Cs-K-Au-Bi compound CsK2Au3Bi2 (#166)
functional: r2SCAN+rVV10
cell volume per atom: 31.9 A^3/atom

RbNi2P2 (C2/c)
functional: r2SCAN+rVV10
cell volume per atom: 19.5 A^3/atom